Mn2Ag2AsS6 (C2/m); DFT (PBEsol) (remark: not the ground state); formation energy -0.3 eV/atom
TaPt2Se4STe (Cm); rev-vdW-DF2; formation energy -0.4 eV/atom
MgLaPd2Al intermetallic (P4/nmm); DFT (PBEsol); formation energy -0.7 eV/atom
Nb3W2Mo2 (R-3m); optPBE-vdW (remark: doubtful: it includes the strain energy of another functional's geometry); formation energy -0.1 eV/atom
zirconium palladium nickel phosphide (Zr3PdNi3P4) (Pm); DFT (PBEsol); formation energy -1.1 eV/atom
calcium rhodium silicide (CaRhSi) (P4/nmm); MACE-MPA-0 (machine-learned potential); formation energy -0.9 eV/atom
SrBiSe2F (P4/nmm); PET-MAD-S 1.6+D3(BJ) (machine-learned potential); formation energy -2.0 eV/atom
Pb3SSeTe (P21/m); r²SCAN+rVV10 (remark: doubtful: it includes the strain energy of another functional's geometry); formation energy -0.5 eV/atom
Cs2Ge2Hg3S8 (P-1); r²SCAN+SOC (remark: doubtful: it includes the strain energy of another functional's geometry); formation energy -0.7 eV/atom
cesium rhodium nickel sulfide (Cs2Rh2NiS4) (Fmmm); MACE-MPA-0 (machine-learned potential) (remark: doubtful: it relaxed to a cell whose proportions differ from the given one's by over 8%); formation energy -0.7 eV/atom
iron indium carbide (Fe7InC2) (Fm-3m); SevenNet-l3i5 (machine-learned potential); formation energy 0.0 eV/atom
Sn3S4Se2 (C2/m), sheet, 1 layer; rev-vdW-DF2; formation energy -0.4 eV/atom
C4Si3Ti (P3m1); DFT (r2SCAN); formation energy -0.3 eV/atom
lanthanum platinum germanide (LaPtGe2) (Cmcm); PET-MAD-S 1.6 (machine-learned potential); formation energy -1.0 eV/atom
barium thioaluminate (P4/nbm); PET-MAD-S 1.6 (machine-learned potential); formation energy -1.8 eV/atom
Fe4Pt3Pd2 intermetallic (C2/m); hybrid DFT (HSE06) (remark: doubtful: it includes the strain energy of another functional's geometry); formation energy -0.5 eV/atom